Relaxed structures from a DFT study of Cu on Al's site at the As core of the 30° Shockley partial in AlAs (F-43m)

They can include metastable forms and reference structures, such as a clean host or a free molecule. Learned potentials proposed many of the starting structures, and made any amorphous part.

The defect in the dipole's cell (Al287As288Cu, net moment 2 μB), relaxed in r2SCAN:
576
Lattice="21.4726 -19.6914 0.9582 20.3661 19.6914 -0.876 0 0 16.0645" pbc="T T T"
As 12.513 9.412 -0.383
Al 14.848 10.22 -0.26
Al 28.771 10.254 -0.309
As 17.216 6.14 -0.212
As 24.186 6.136 -0.175
Al 19.537 6.951 -0.176
Al 26.494 6.958 -0.23
As 19.513 9.409 -0.19
As 26.468 9.412 -0.232
Al 21.833 10.225 -0.182
As 14.878 12.687 -0.236
Al 17.211 13.503 -0.159
Al 24.152 13.504 -0.174
Al 24.249 3.679 -0.118
As 21.837 12.684 -0.147
As 17.277 15.966 -0.072
As 24.177 15.961 -0.098
Al 15.228 0.398 0.018
Al 22.067 0.4 0.031
Al 19.613 16.803 -0.045
Al 26.911 -2.868 0.226
As 12.988 -0.372 0.212
Al 13.015 -2.825 0.318
As 29.342 -6.957 0.381
As 31.689 -3.602 0.373
Al 10.748 -6.262 0.483
Al 31.67 -6.097 0.473
As 10.79 -3.851 0.504
As 8.409 -6.998 0.601
Al 6.113 -2.89 0.719
Al 34.047 -2.856 0.811
As 6.148 -0.424 0.849
Al 3.913 0.442 0.955
As 41.279 -0.424 1.06
Al 38.985 0.414 1.118
As 34.256 -0.396 1.194
As 4.232 2.886 1.202
Al 6.599 3.677 1.27
As 6.653 6.142 1.368
Al 34.576 3.773 1.466
As 34.59 6.214 1.509
Al 9.003 6.92 1.546
As 11.399 2.751 1.585
Al 11.346 10.25 1.604
As 32.257 3.045 1.662
Al 13.715 3.613 1.749
As 13.693 6.1 1.695
Al 29.949 7.021 1.658
As 29.939 9.462 1.68
As 9.675 -0.504 1.839
Al 27.706 3.697 1.828
As 20.705 6.132 1.84
As 27.659 6.153 1.774
Al 16.022 6.931 1.782
Al 23.019 6.951 1.832
As 16.016 9.399 1.76
As 22.994 9.408 1.822
Al 18.344 10.218 1.816
Al 25.308 10.229 1.784
As 25.307 12.684 1.816
As 18.453 2.858 1.886
As 25.414 2.86 1.896
Al 20.766 3.675 1.901
As 18.363 12.682 1.851
Al 20.688 13.505 1.871
Al 23.064 16.803 1.936
As 23.258 -0.422 2.041
As 30.122 -0.422 1.999
Al 25.558 0.406 2.01
As 20.741 15.967 1.956
As 16.304 -0.415 2.095
Al 18.598 0.403 2.054
Al 32.265 0.676 2.112
As 18.763 -16.816 2.2
Al 21.081 -15.985 2.164
As 21.145 -13.525 2.244
As 21.082 -3.691 2.182
Al 16.433 -2.865 2.215
Al 23.396 -2.877 2.185
Cu 11.822 0.449 2.152
Al 16.537 -12.678 2.305
Al 23.471 -12.708 2.252
As 16.533 -10.228 2.334
As 23.493 -10.246 2.281
Al 18.849 -9.415 2.286
Al 25.822 -9.434 2.323
As 18.824 -6.961 2.271
As 25.815 -6.97 2.297
Al 21.14 -6.147 2.252
As 14.137 -3.693 2.325
As 28.106 -3.687 2.276
Al 30.434 -2.858 2.326
Al 28.144 -6.153 2.366
Al 14.181 -6.143 2.357
Al 9.584 -2.92 2.42
As 30.495 -10.286 2.464
Al 11.894 -9.434 2.468
As 11.882 -6.99 2.505
As 32.839 -6.956 2.511
Al 7.25 -6.182 2.619
Al 35.184 -6.175 2.72
As 7.276 -3.732 2.676
Al 7.52 0.39 2.734
As 35.241 -3.707 2.804
Al 37.598 -2.896 2.902
As 2.841 -0.424 2.974
Al 0.553 0.418 3.03
As 37.821 -0.437 3.106
Al 35.545 0.404 3.18
As 7.801 2.812 3.264
As 35.681 2.872 3.436
Al 33.435 7.01 3.539
Al 10.191 3.526 3.552
As 10.182 6.037 3.572
As 12.511 9.398 3.632
Al 31.106 3.847 3.678
As 31.102 6.269 3.664
Al 12.505 6.913 3.678
Al 28.777 10.255 3.703
As 14.922 2.829 3.806
As 28.865 2.877 3.834
As 17.203 6.119 3.804
As 24.188 6.137 3.839
Al 19.527 6.94 3.84
Al 26.494 6.967 3.785
As 19.512 9.402 3.826
As 26.47 9.42 3.783
Al 14.843 10.219 3.756
Al 21.833 10.224 3.833
As 14.867 12.691 3.784
Al 24.165 13.511 3.84
As 21.943 2.856 3.918
Al 17.248 3.655 3.87
Al 24.245 3.681 3.896
As 21.847 12.685 3.868
Al 17.202 13.502 3.861
As 24.22 15.974 3.916
Al 22.089 0.402 4.037
Al 28.959 0.413 3.997
As 17.259 15.965 3.954
Al 19.593 16.799 3.975
As 19.796 -0.421 4.054
As 26.682 -0.427 4.055
Al 15.025 0.371 4.058
As 22.22 -16.812 4.168
Al 17.623 -15.983 4.225
Al 24.555 -15.986 4.176
As 17.609 -3.696 4.218
As 24.577 -3.698 4.216
Al 19.911 -2.875 4.183
As 12.714 -0.471 4.164
As 17.672 -13.522 4.299
As 24.627 -13.525 4.263
Al 19.99 -12.701 4.261
Al 26.964 -12.716 4.324
As 20.003 -10.241 4.292
As 26.995 -10.248 4.344
Al 22.325 -9.426 4.286
As 15.354 -6.97 4.348
As 22.308 -6.967 4.268
Al 24.632 -6.157 4.291
Al 17.662 -6.148 4.282
Al 12.975 -2.875 4.344
Al 26.897 -2.877 4.252
As 13.068 -10.244 4.444
Al 15.377 -9.419 4.354
Al 29.331 -9.438 4.448
As 29.342 -6.957 4.399
As 31.702 -3.613 4.393
Al 10.69 -6.131 4.497
Al 31.674 -6.108 4.49
As 10.651 -3.652 4.513
As 8.396 -6.988 4.613
Al 6.18 -2.894 4.725
Al 34.072 -2.88 4.81
As 6.428 -0.431 4.821
Al 4.097 0.41 4.946
As 41.209 -0.426 5.09
Al 32.234 0.676 5.077
As 34.376 -0.436 5.182
Al 38.92 0.417 5.158
As 4.262 2.869 5.211
Al 6.615 3.669 5.264
As 6.662 6.135 5.373
Al 34.583 3.768 5.467
As 34.59 6.21 5.529
Al 9.011 6.91 5.545
As 32.273 3.024 5.643
Al 11.347 10.248 5.617
As 11.39 2.755 5.679
As 13.689 6.103 5.717
Al 29.942 7.027 5.693
As 29.935 9.465 5.7
Al 13.726 3.629 5.785
Al 27.693 3.702 5.833
As 27.652 6.156 5.788
Al 16.021 6.931 5.797
Al 23.018 6.945 5.848
As 16.016 9.398 5.773
As 22.989 9.402 5.838
Al 18.344 10.217 5.83
Al 25.303 10.217 5.802
As 25.294 12.67 5.838
As 18.454 2.855 5.895
As 25.403 2.86 5.911
Al 20.767 3.671 5.915
As 20.704 6.129 5.855
As 18.366 12.68 5.863
Al 20.69 13.505 5.882
Al 23.068 16.807 5.937
As 16.319 -0.426 6.041
As 30.232 -0.386 5.985
Al 18.611 0.4 6.035
Al 25.521 0.405 6.046
As 20.746 15.967 5.962
As 23.231 -0.427 6.069
As 18.747 -16.814 6.223
Al 21.069 -15.984 6.184
As 21.078 -3.695 6.206
Al 16.44 -2.876 6.217
Al 23.39 -2.88 6.206
Al 11.681 0.344 6.244
As 21.139 -13.524 6.262
Al 16.536 -12.68 6.323
Al 23.465 -12.701 6.269
As 23.491 -10.241 6.298
Al 18.847 -9.418 6.306
Al 25.822 -9.43 6.341
As 18.821 -6.963 6.294
As 25.819 -6.965 6.313
Al 21.137 -6.15 6.272
As 14.153 -3.734 6.316
As 28.118 -3.676 6.29
Al 30.449 -2.833 6.335
As 16.531 -10.229 6.357
Al 14.191 -6.177 6.366
Al 28.149 -6.146 6.383
As 30.498 -10.295 6.473
Al 11.893 -9.445 6.453
As 11.882 -7.005 6.451
As 32.838 -6.958 6.53
Al 7.237 -6.212 6.646
Al 9.545 -3.011 6.642
Al 35.177 -6.163 6.743
As 7.235 -3.77 6.729
As 35.222 -3.692 6.843
Al 37.578 -2.883 6.926
As 2.865 -0.417 6.92
Al 0.57 0.418 6.998
Al 7.374 0.43 6.959
As 37.735 -0.418 7.148
As 9.55 -0.607 7.265
Al 35.439 0.45 7.276
As 7.779 2.853 7.296
As 35.656 2.901 7.466
Al 10.174 3.588 7.61
As 10.174 6.074 7.596
Al 33.426 7.015 7.558
As 12.512 9.409 7.65
Al 31.103 3.77 7.683
As 31.11 6.216 7.669
Al 12.507 6.928 7.698
Al 28.767 10.242 7.724
As 14.96 2.849 7.829
As 28.843 2.889 7.838
As 17.213 6.135 7.82
Al 26.49 6.953 7.808
As 19.512 9.406 7.842
As 26.463 9.407 7.802
Al 14.847 10.223 7.77
As 14.875 12.692 7.794
As 21.94 2.853 7.937
Al 17.277 3.677 7.885
Al 24.246 3.676 7.919
As 24.182 6.132 7.858
Al 19.536 6.946 7.857
Al 21.832 10.222 7.85
As 21.835 12.681 7.885
Al 17.209 13.506 7.872
Al 24.15 13.5 7.858
As 24.173 15.958 7.934
As 26.72 -0.417 8.043
Al 29.007 0.445 7.957
As 17.273 15.969 7.959
Al 19.608 16.804 7.985
As 19.759 -0.419 8.078
Al 15.238 0.404 8.063
Al 22.064 0.398 8.064
As 22.227 -16.813 8.175
Al 17.608 -15.981 8.248
Al 24.562 -15.988 8.18
As 17.594 -3.692 8.239
As 24.583 -3.695 8.23
Al 19.901 -2.873 8.201
As 12.993 -0.467 8.174
As 17.668 -13.521 8.319
As 24.629 -13.527 8.27
Al 19.986 -12.702 8.279
Al 26.968 -12.724 8.334
As 20.004 -10.243 8.309
Al 22.325 -9.427 8.304
As 22.311 -6.968 8.284
Al 24.634 -6.154 8.307
Al 17.652 -6.147 8.302
Al 13.023 -2.925 8.332
Al 26.903 -2.869 8.263
As 26.996 -10.255 8.357
Al 15.366 -9.422 8.377
As 15.342 -6.971 8.377
As 29.341 -6.963 8.413
As 31.691 -3.609 8.411
As 13.048 -10.226 8.463
Al 29.332 -9.444 8.459
Al 10.747 -6.301 8.507
Al 31.669 -6.1 8.505
As 10.781 -3.894 8.519
As 8.403 -7.011 8.631
Al 6.109 -2.9 8.748
Al 34.045 -2.825 8.851
As 6.151 -0.428 8.886
Al 3.913 0.441 8.988
As 41.261 -0.422 9.086
Al 38.962 0.412 9.145
As 34.199 -0.375 9.233
As 4.236 2.885 9.235
Al 6.602 3.68 9.299
As 6.653 6.143 9.399
Al 34.541 3.762 9.507
As 34.584 6.207 9.546
Al 9.003 6.923 9.573
Al 11.346 10.255 9.635
As 11.438 2.813 9.683
As 32.236 3.024 9.67
As 13.705 6.132 9.731
Al 29.952 7.014 9.696
As 29.939 9.457 9.713
As 9.599 -0.613 9.797
Al 13.762 3.668 9.803
As 27.661 6.147 9.808
Al 16.035 6.948 9.815
As 16.02 9.412 9.791
Al 18.348 10.226 9.848
Al 25.306 10.222 9.819
As 25.301 12.677 9.85
As 18.456 2.858 9.918
As 25.418 2.858 9.93
Al 20.771 3.674 9.935
Al 27.715 3.69 9.873
As 20.706 6.131 9.873
Al 23.021 6.948 9.867
As 22.993 9.405 9.855
As 18.364 12.688 9.882
Al 20.689 13.509 9.903
As 30.082 -0.433 9.973
Al 25.558 0.403 10.049
As 20.74 15.97 9.986
Al 23.063 16.804 9.968
As 16.309 -0.416 10.131
As 23.258 -0.424 10.073
Al 11.793 0.4 10.101
Al 18.609 0.405 10.087
As 18.752 -16.818 10.232
Al 21.072 -15.987 10.196
As 21.082 -3.693 10.216
Al 16.439 -2.871 10.249
Al 23.396 -2.878 10.219
As 21.141 -13.527 10.276
Al 16.529 -12.683 10.342
Al 23.467 -12.71 10.283
As 23.49 -10.248 10.313
Al 18.846 -9.419 10.321
As 18.824 -6.965 10.306
As 25.811 -6.974 10.328
Al 21.14 -6.149 10.285
As 28.097 -3.695 10.307
Al 30.417 -2.841 10.346
Al 32.212 0.671 10.33
As 16.531 -10.231 10.373
Al 25.819 -9.436 10.354
Al 14.183 -6.159 10.396
Al 28.139 -6.156 10.397
As 14.142 -3.704 10.363
Al 9.572 -3.01 10.447
As 30.496 -10.285 10.493
Al 11.894 -9.44 10.504
As 11.88 -6.995 10.542
As 32.839 -6.953 10.544
Al 7.244 -6.201 10.652
As 7.258 -3.753 10.709
Al 35.183 -6.165 10.751
As 35.239 -3.7 10.837
Al 7.503 0.413 10.775
Al 37.594 -2.888 10.933
As 2.837 -0.422 11.004
As 37.811 -0.432 11.135
Al 0.546 0.419 11.056
Al 35.516 0.38 11.224
As 7.818 2.825 11.294
As 35.663 2.86 11.469
Al 10.196 3.583 11.631
As 10.18 6.072 11.611
Al 33.432 7.011 11.575
Al 31.139 3.832 11.714
As 31.104 6.262 11.7
Al 12.51 6.932 11.718
As 12.512 9.412 11.666
Al 28.781 10.253 11.738
As 17.21 6.131 11.838
Al 26.501 6.964 11.82
As 26.473 9.419 11.817
Al 14.846 10.227 11.788
As 14.869 12.696 11.813
As 14.942 2.854 11.853
As 28.888 2.861 11.866
Al 17.271 3.67 11.908
Al 24.255 3.679 11.932
As 24.193 6.137 11.873
Al 19.534 6.947 11.874
As 19.515 9.408 11.858
Al 21.836 10.228 11.866
As 21.848 12.69 11.9
Al 17.203 13.507 11.892
Al 24.167 13.514 11.874
As 24.222 15.977 11.948
Al 28.991 0.385 12.018
As 21.951 2.858 11.953
As 17.259 15.969 11.984
Al 19.592 16.802 12.006
As 19.809 -0.419 12.085
As 26.693 -0.424 12.089
Al 15.081 0.403 12.108
Al 22.103 0.403 12.073
As 22.218 -16.812 12.196
Al 24.552 -15.985 12.206
As 24.576 -3.699 12.249
Al 19.915 -2.874 12.216
As 12.744 -0.416 12.244
Al 17.601 -15.989 12.256
As 17.669 -13.527 12.332
As 24.625 -13.524 12.293
Al 19.986 -12.704 12.293
As 20.002 -10.244 12.325
Al 22.324 -9.428 12.319
As 22.308 -6.969 12.301
Al 24.631 -6.157 12.323
Al 17.663 -6.148 12.316
As 17.611 -3.696 12.253
Al 26.895 -2.874 12.283
Al 26.961 -12.712 12.355
As 26.995 -10.244 12.374
Al 15.375 -9.415 12.393
As 15.352 -6.963 12.392
As 29.345 -6.951 12.427
As 31.706 -3.593 12.416
Al 12.96 -2.866 12.356
As 13.068 -10.241 12.482
Al 29.331 -9.43 12.476
Al 10.691 -6.126 12.536
Al 31.674 -6.087 12.517
As 8.399 -6.987 12.648
As 10.645 -3.64 12.559
Al 6.183 -2.893 12.764
Al 34.084 -2.858 12.849
As 6.438 -0.428 12.857
Al 32.282 0.67 12.929
Al 4.098 0.412 12.975
As 41.211 -0.425 13.119
Al 38.922 0.415 13.183
As 4.261 2.87 13.239
As 34.421 -0.444 13.268
Al 6.612 3.674 13.299
As 6.66 6.141 13.401
Al 34.57 3.768 13.499
As 34.596 6.212 13.561
Al 9.003 6.936 13.581
As 11.392 2.788 13.723
As 32.285 3 13.691
Al 29.95 7.024 13.725
As 29.939 9.466 13.736
Al 11.346 10.259 13.651
Al 13.733 3.646 13.833
As 13.693 6.117 13.751
As 27.661 6.152 13.822
Al 16.026 6.939 13.831
As 16.018 9.404 13.805
Al 25.307 10.223 13.834
As 18.466 2.862 13.931
As 25.417 2.86 13.946
Al 20.777 3.677 13.948
Al 27.714 3.693 13.856
As 20.709 6.134 13.888
Al 23.023 6.95 13.879
As 22.993 9.407 13.87
Al 18.347 10.221 13.862
As 18.367 12.684 13.895
As 25.3 12.677 13.871
Al 20.692 13.508 13.915
As 30.287 -0.363 14.018
As 20.748 15.969 13.993
Al 23.07 16.81 13.971
As 16.344 -0.421 14.073
As 23.248 -0.423 14.109
Al 18.63 0.408 14.065
Al 25.545 0.404 14.083
As 18.744 -16.815 14.249
Al 21.066 -15.984 14.213
As 21.081 -3.692 14.239
Al 16.435 -2.871 14.246
Al 23.395 -2.877 14.238
As 21.14 -13.524 14.293
Al 23.465 -12.701 14.301
As 23.493 -10.24 14.329
Al 18.849 -9.415 14.339
As 18.824 -6.961 14.327
As 25.821 -6.963 14.345
Al 21.14 -6.148 14.304
As 28.125 -3.672 14.318
Al 16.537 -12.678 14.355
As 16.535 -10.226 14.39
Al 25.823 -9.428 14.373
Al 14.182 -6.141 14.4
Al 28.151 -6.14 14.412
As 14.132 -3.685 14.353
Al 30.449 -2.801 14.351
Al 11.686 0.397 14.363
As 30.495 -10.276 14.505
Al 11.894 -9.432 14.489
As 11.881 -6.987 14.493
As 32.837 -6.948 14.56
Al 7.243 -6.201 14.681
Al 9.547 -2.964 14.702
Al 35.181 -6.168 14.778
As 7.244 -3.758 14.764
As 35.231 -3.701 14.874
As 2.866 -0.415 14.949
Al 37.584 -2.883 14.961
Al 0.572 0.42 15.027
Al 7.39 0.439 15.002
As 37.775 -0.422 15.195
As 9.559 -0.572 15.346
Al 35.49 0.45 15.289
As 7.773 2.867 15.324
As 35.669 2.901 15.493
As 10.166 6.099 15.621
Al 33.43 7.02 15.584
Al 10.164 3.618 15.654
Al 31.122 3.766 15.697
As 31.118 6.213 15.709
Al 12.504 6.931 15.735
As 14.973 2.85 15.855
As 28.86 2.89 15.878
Al 17.279 3.683 15.918
Al 29.053 0.447 15.976
As 21.944 2.856 15.97
As 19.763 -0.415 16.112
As 26.757 -0.413 16.089
As 22.227 -16.812 16.204
Al 24.562 -15.987 16.212
Al 19.899 -2.87 16.231
Al 17.618 -15.98 16.279
As 17.675 -13.52 16.349
As 24.63 -13.526 16.301
Al 19.991 -12.7 16.311
As 20.008 -10.241 16.341
Al 22.329 -9.424 16.336
As 22.315 -6.964 16.317
Al 24.638 -6.151 16.338
Al 17.652 -6.141 16.332
As 17.591 -3.687 16.268
As 24.589 -3.69 16.263
Al 26.969 -12.723 16.367
As 26.997 -10.253 16.39
Al 15.366 -9.411 16.405
As 15.339 -6.958 16.402
As 13.05 -10.22 16.494
Al 29.331 -9.438 16.495
